DFT results

| Crystal | Space group | System | Method | Theoretical band gap [eV] |
|---|---|---|---|---|
| Cl3Ge | R-3 | - | HSE06+D3 | 4.88 |
| CrGa2Ir2NiTi2 | P-4m2 | - | BEEF-vdW | 0.00 |
| Cd5Hg2STe6 | Cm | -1.2% biaxial strain in the (001) plane | HSE06 | 0.98 |
| Ca4Cu4TeSSe4 | P-1 | - | PBEsol0 | 2.36 |